Simulation summary

| Compound | Space group | Case | Method | Remark | Result |
|---|---|---|---|---|---|
| GeGaAsTe | P3m1 | - | rev-vdW-DF2 | - | bulk modulus 33 GPa |
| VTi2Si2 | P4/mbm | -0.5% uniaxial strain along [110] | MACE-MPA-0 (machine-learned potential) | without LO-TO splitting | highest zone-center phonon frequency 423 cm⁻¹ |
| Ga4Se3S5 | P1 | +1.2% biaxial strain in the (001) plane | optB86b-vdW | - | calculated smallest direct gap 0.903 eV |
| Cd2Hg2BeS5 | Imm2 | - | PBEsol | - | bulk modulus 66 GPa |
| Cu3YP | I4mm | - | r2SCAN | - | formation energy -0.6 eV per atom |
| GaCo4Lu | F-43m | - | PBEsol+SOC | - | net magnetic moment 0.8 μB per atom |
| In4SrBa3N4 | I4mm | - | SG4 | - | formation energy -0.4 eV per atom |
| Pb4SSeTe2 | P3m1 | on the lattice of Hg4SSeTe2 | PBEsol | without LO-TO splitting | highest zone-center phonon frequency 254 cm⁻¹ |